| compound | space group | method | remark | energy relative to the composition-weighted average of SiO₂ and CO₂ in their P1 forms [meV atom⁻¹] |
|---|---|---|---|---|
| monoclinic SiC₃O₈ | C2 | r²SCAN | doubtful: the cell and its end members may not have kept one structure | 22.77 |
| triclinic SiCO₄ | P1 | LDA | doubtful: it includes the strain energy of another functional's geometry | 22.43 |